First-principles data

Compound	Symmetry	Theory	Remark	Result
Bi2ScO4F	C2/m, no. 12	PBEsol	-	G_Hill 39.86 GPa; Hill-averaged Young's modulus 106.6 GPa; Poisson's ratio from the Hill-averaged bulk and shear moduli 0.337; longitudinal sound velocity v_l (polycrystalline) 4.382 km/s; v_t (polycrystal) 2.174 km/s
Pd2RhAl	P4/mmm, no. 123	PET-OMat-S (machine-learned potential)	-	G_Hill 62.15 GPa; Hill-averaged Young's modulus 167.0 GPa; C11 220.4 GPa; C12 172.1 GPa; C13 140.8 GPa; C33 254.4 GPa
In3PAs2	Cmc21	PET-OMat-S (machine-learned potential)	-	G_Hill 27.05 GPa; Hill-averaged Young's modulus 68.91 GPa; Poisson's ratio from the Hill-averaged bulk and shear moduli 0.274; calculated Vickers hardness (empirical relation) 4.085 GPa; longitudinal sound velocity v_l (polycrystalline) 4.129 km/s; v_t (polycrystal) 2.305 km/s
HfRuCoP2	I-4m2, no. 119	PET-OMat-S (machine-learned potential)	-	G_Hill 69.20 GPa; Hill-averaged Young's modulus 186.6 GPa; C11 285.3 GPa; C12 145.6 GPa; C13 161.0 GPa; C33 347.8 GPa
RbGaBrCl2	P1, no. 1	PBEsol	-	G_Hill 3.03 GPa; Hill-averaged Young's modulus 7.99 GPa; ω_max(Γ) of the simulation cell 353.1 cm⁻¹; RbGaCl3–RbGaBr3 mixing energy (C2/m endmembers as reference) 0.582 meV per atom; Poisson's ratio from the Hill-averaged bulk and shear moduli 0.319; longitudinal sound velocity v_l (polycrystalline) 1.936 km/s
Hf2IrAl3	R-3m, no. 166	MACE-MPA-0 (machine-learned potential)	-	G_Hill 81.31 GPa; Hill-averaged Young's modulus 206.3 GPa; C11 240.8 GPa; C12 96.43 GPa; C13 99.14 GPa; C33 268.7 GPa
Mo4Cu	I4/m, no. 87	EAM (force field)	-	G_Hill 99.17 GPa; Hill-averaged Young's modulus 253.6 GPa; C11 317.1 GPa; C12 123.5 GPa; C13 122.1 GPa; C33 348.5 GPa
Sn4S6TeSe	P1	HSE06+D3(BJ)	-	G_Hill 23.34 GPa; Hill-averaged Young's modulus 58.10 GPa; ω_max(Γ) of the simulation cell 334.0 cm⁻¹; Poisson's ratio from the Hill-averaged bulk and shear moduli 0.245
YZrBi	I4/mmm	PET-OMAD-S (machine-learned potential)	-	G_Hill 33.44 GPa; Hill-averaged Young's modulus 87.27 GPa; C11 95.44 GPa; C12 65.96 GPa; C13 55.86 GPa; C33 126.3 GPa
MgZn4Al2	C2/m, no. 12	PET-OMAD-S (machine-learned potential)	-	G_Hill 23.83 GPa; Hill-averaged Young's modulus 64.34 GPa; Poisson's ratio from the Hill-averaged bulk and shear moduli 0.350; longitudinal sound velocity v_l (polycrystalline) 4.525 km/s; v_t (polycrystal) 2.174 km/s; Debye temperature Θ_D from the average sound velocity 288.9 K
TaMo2Cu6Al3	Cmmm, no. 65	MACE-MPA-0 (machine-learned potential)	-	G_Hill 57.45 GPa; Hill-averaged Young's modulus 154.8 GPa; ω_max(Γ) of the simulation cell 318.3 cm⁻¹; TaCu2Al–MoCu2Al mixing energy (P4/mmm endmembers as reference) -22.67 meV per atom; Poisson's ratio from the Hill-averaged bulk and shear moduli 0.348; longitudinal sound velocity v_l (polycrystalline) 5.334 km/s
SrMg2S3	P-3m1, no. 164	PET-MAD-S 1.6 (machine-learned potential)	-	G_Hill 41.92 GPa; Hill-averaged Young's modulus 104.3 GPa; C11 117.1 GPa; C12 44.63 GPa; C13 39.40 GPa; C33 131.1 GPa
Ti3NbMoGa3	P4mm, no. 99	SevenNet-l3i5 (machine-learned potential)	doubtful: it relaxed to a cell whose proportions differ from the given one's by over 8%	G_Hill 34.25 GPa; Hill-averaged Young's modulus 94.83 GPa; C11 154.8 GPa; C12 125.0 GPa; C13 123.4 GPa; C33 179.0 GPa
Ag2MgSiO4	I-42m, no. 121	SevenNet-0 (machine-learned potential)	-	G_Hill 28.17 GPa; Hill-averaged Young's modulus 77.62 GPa; C11 126.2 GPa; C12 94.76 GPa; C13 87.10 GPa; C33 166.6 GPa
Mg5STe4	I-4	PET-MAD-S 1.6 (machine-learned potential)	-	G_Hill 14.76 GPa; Hill-averaged Young's modulus 39.33 GPa; C11 55.23 GPa; C12 28.61 GPa; C13 33.52 GPa; C33 50.38 GPa
AgBiSTe	R3m	PET-OMAD-S (machine-learned potential)	-	G_Hill 24.63 GPa; Hill-averaged Young's modulus 64.66 GPa; C11 93.25 GPa; C12 44.92 GPa; C13 41.06 GPa; C33 79.83 GPa